a single adatom of Ru on Cu(100) with one quarter of its top-layer sites taken by Ge was studied in transition-state theory on PBEsol with r2SCAN+rVV10's prefactor (remark: not checked against measurements; a lower route may have been missed; the adatom is metastable, as it's lower once it enters or rearranges the surface; functionals disagree on its spin; the added element's arrangement is assumed; the prefactor is assumed, and may be tenfold off), where its k_ex per path, adatom ↔ surface atom (T = 25 °C) equals 2.5e+09 s⁻¹, its k_ex per path, adatom ↔ surface atom (T = 100 °C) equals 1.1e+10 s⁻¹, its k_ex per path, adatom ↔ surface atom (T = 250 °C) equals 5.8e+10 s⁻¹ and its k_ex per path, adatom ↔ surface atom (T = 400 °C) equals 1.5e+11 s⁻¹.